formula; functional; remark; shortest distance to an Al atom at the most stable adsorption site [Å]; vertical distance above the outermost atom of the clean surface, at the minimum-energy site [Å]; QTAIM (Bader) charge at the minimum-energy site [e]; size of the adatom's Hirshfeld spin moment at its lowest-energy binding site [Bohr magnetons]
a single Cu adatom on Al(111) with Ta in a quarter of its top layer; r²SCAN+rVV10; "the adatom is metastable, as it's lower once it enters or rearranges the surface; the added element's arrangement is assumed"; 2.48; 1.72; -0.81; 0.00